{"compound": "trigonal Fe3Co4Ge2", "space_group": "#164", "method": "PET-OMat-S (machine-learned potential)", "bulk elastic modulus [GPa]": 170}